First-principles data

| crystal | symmetry | case | functional | remark | result |
|---|---|---|---|---|---|
| monoclinic Ga₂AlPAs₂ | C2/m | - | DFT (LDA) | doubtful: it includes the strain energy of another functional's geometry | enthalpy of mixing ΔH_mix from the Immm end members Al₃PAs₂ and Ga₃PAs₂ 11.00 meV atom⁻¹ |
| Hf2Ni2Sn | P42/mnm | (100) surface, 14.0 Å film | DFT-HSE06 | - | work function φ 3.79 eV |
| orthorhombic MgRb₂CsBr₅ | Immm | - | DFT-r2SCAN | - | a-axis lattice constant 5.282 Å; b 7.940 Å; lattice parameter c 16.02 Å |
| tetragonal FeRuLaSi₂ | I4̄m2 | (100) facet, film 4.1 angstroms in thickness | PBEsol+DMFT | - | largest screened d-shell local moment in the paramagnetic phase 1.548 μ_B; maximum equal-time d-shell moment 2.138 μ_B |